Calculated properties

[HSE06 on r²SCAN geometries] amorphous InGaZnO_x (In/Ga/Zn molar ratio 1/4/1), O atom (bonded to 2 Ga and 1 Zn; 3.79 Å from the defect) at an O vacancy (charge 0; the missing O was bonded to 3 Ga; nearest metals Ga at 1.2 Å, Ga at 1.7 Å, Ga at 3.0 Å, Zn at 3.1 Å and Ga at 3.5 Å) (remark: such values missed their lab check; a learned potential made the glass): C_Q (e²qQ/h) of ¹⁷O = 5.57 MHz